Computed values

Al$_{3}$P$_{2}$N, atomically thin sheet | PBEsol | average in-plane Young's modulus Y$_{2D}$: 68.66 N/m